[r2SCAN+rVV10] orthorhombic ordered ZnTe0.8S0.2 (space group Imm2): nearest-neighbour Zn–S distance = 2.34 Å, nearest-neighbour Zn–Te distance = 2.61 Å
[r2SCAN+rVV10] In2Se5 (space group C2/m): nearest-neighbour In–Se distance = 2.53 Å, nearest-neighbour spacing d(Se–Se) = 2.70 Å
[DFT-r2SCAN] tetragonal Ga2Ca3O6 (space group I4/mmm): nearest-neighbour Ga–O distance = 1.85 Å, nearest-neighbour Ca–O distance = 2.23 Å
[DFT-r2SCAN] cubic AlOsNbMg (space group F-43m): nearest-neighbour Mg–Al distance = 2.72 Å, nearest-neighbour Nb–Os distance = 2.72 Å
[DFT-r2SCAN] MnNiP (space group P-62m): nearest-neighbour Ni–P distance = 2.24 Å, nearest-neighbour Mn–P distance = 2.37 Å
[DFT-r2SCAN] tetragonal BeZn4S5 (space group I-4m2): nearest-neighbour Be–S distance = 2.17 Å, nearest-neighbour Zn–S distance = 2.32 Å
[DFT-r2SCAN] monoclinic stannous fluoride: nearest-neighbour Sn–F distance = 2.06 Å
[r2SCAN+rVV10] hexagonal ordered Ba0.5Ca0.5As (space group P-6m2): nearest-neighbour spacing d(As–As) = 2.52 Å, nearest-neighbour Ca–As distance = 3.02 Å, nearest-neighbour Ba–As distance = 3.35 Å
[r2SCAN+rVV10] PbFCl-type barium fluorobromide: nearest-neighbour Ba–F distance = 2.66 Å, nearest-neighbour Ba–Br distance = 3.39 Å
[DFT-r2SCAN] monoclinic BaPdS2O8 (space group C2/m): nearest-neighbour S–O distance = 1.45 Å, nearest-neighbour Pd–O distance = 2.02 Å, nearest-neighbour Ba–O distance = 2.72 Å
[DFT-r2SCAN] orthorhombic Ba4CaCu2O9C (space group Amm2) (remark: Its Cu is formally divalent, but has no moment here. Opposed spins weren't tried, and may lie lower and have a far wider gap, so this state and its values may be false): nearest-neighbour C–O distance = 1.29 Å, nearest-neighbour Cu–O distance = 1.79 Å, nearest-neighbour Ca–O distance = 2.21 Å, nearest-neighbour Ba–O distance = 2.77 Å
[DFT-r2SCAN] orthorhombic Be2ZnS3 (space group Fdd2): nearest-neighbour Be–S distance = 2.09 Å, nearest-neighbour Zn–S distance = 2.30 Å
[DFT-r2SCAN] orthorhombic CaTeO4 (calcium tellurate) (space group Pbcn): nearest-neighbour Te–O distance = 1.85 Å, nearest-neighbour Ca–O distance = 2.35 Å
[DFT-r2SCAN] monoclinic neodymium niobate: nearest-neighbour Nb–O distance = 1.85 Å, nearest-neighbour Nd–O distance = 2.42 Å
[r2SCAN+rVV10] monoclinic SnHgAg2Te2S2 (space group C2): nearest-neighbour Sn–S distance = 2.43 Å, nearest-neighbour Ag–S distance = 2.50 Å, nearest-neighbour Hg–S distance = 2.65 Å, nearest-neighbour Sn–Te distance = 2.77 Å
[r2SCAN+rVV10] monoclinic IrS2O8 (space group C2/m): nearest-neighbour S–O distance = 1.41 Å, nearest-neighbour Ir–O distance = 1.97 Å
[DFT-r2SCAN] rhombohedral Tl2Pd3Se2 (space group R-3m): nearest-neighbour Pd–Se distance = 2.46 Å, nearest-neighbour Pd–Tl distance = 2.92 Å
[r2SCAN+rVV10] As2TeSe6 (space group C2/m): nearest-neighbour As–Se distance = 2.56 Å, nearest-neighbour Te–Se distance = 2.76 Å
[DFT-r2SCAN] RuTa4S8 (space group P63/mmc): nearest-neighbour Ru–S distance = 2.40 Å, nearest-neighbour Ta–S distance = 2.44 Å
[DFT-r2SCAN] monoclinic Zr6Ba2O13 (space group C2/m): nearest-neighbour Zr–O distance = 1.95 Å, nearest-neighbour Ba–O distance = 2.82 Å
[DFT-r2SCAN] cubic Li3AlN2 (lithium aluminum nitride) (space group Ia-3): nearest-neighbour Al–N distance = 1.88 Å, nearest-neighbour Li–N distance = 2.05 Å
[DFT-r2SCAN] orthorhombic HfScCuS4 (space group Imma): nearest-neighbour Cu–S distance = 2.29 Å, nearest-neighbour Hf–S distance = 2.53 Å, nearest-neighbour Sc–S distance = 2.57 Å
[DFT-r2SCAN] A15 Mo3Ge (space group Pm-3n): nearest-neighbour spacing d(Mo–Mo) = 2.47 Å, nearest-neighbour Mo–Ge distance = 2.76 Å
[r2SCAN+rVV10] hexagonal NiGd6Te2 (space group P-62m): nearest-neighbour Gd–Ni distance = 2.81 Å, nearest-neighbour Gd–Te distance = 3.23 Å
[r2SCAN+rVV10] orthorhombic MgCaSrAsP (space group Cmc21): nearest-neighbour Mg–P distance = 2.55 Å, nearest-neighbour Mg–As distance = 2.72 Å, nearest-neighbour Ca–P distance = 2.86 Å, nearest-neighbour Sr–P distance = 3.08 Å
[DFT-r2SCAN] rhombohedral InScS2 (space group R3m): nearest-neighbour Sc–S distance = 2.58 Å, nearest-neighbour In–S distance = 3.09 Å
[r2SCAN+rVV10] In2Se3 (space group I41md): nearest-neighbour In–Se distance = 2.53 Å
[DFT-r2SCAN] orthorhombic ZrCuNaS3 (space group Cmcm): nearest-neighbour Cu–S distance = 2.27 Å, nearest-neighbour Zr–S distance = 2.58 Å, nearest-neighbour Na–S distance = 2.91 Å
[DFT-r2SCAN] Pb2ZrTiO6 (space group P4mm): nearest-neighbour Ti–O distance = 1.76 Å, nearest-neighbour Zr–O distance = 1.96 Å, nearest-neighbour Pb–O distance = 2.49 Å
[DFT-r2SCAN] orthorhombic TaY2LaO7 (space group Cmcm): nearest-neighbour Ta–O distance = 1.98 Å, nearest-neighbour Y–O distance = 2.17 Å, nearest-neighbour La–O distance = 2.40 Å
[DFT-r2SCAN] AgGaGeS4 (space group I-4): nearest-neighbour Ge–S distance = 2.23 Å, nearest-neighbour Ga–S distance = 2.29 Å, nearest-neighbour Ag–S distance = 2.55 Å
[r2SCAN+rVV10] rhombohedral LuTlTe2 (space group R-3m): nearest-neighbour Lu–Te distance = 3.03 Å, nearest-neighbour Tl–Te distance = 3.43 Å